DFT results

With r²SCAN, we obtain for Ta6Ag3Au (Amm2) a mean interatomic distance between gold and its 14 nearest neighbouring atoms of 3.025 Å.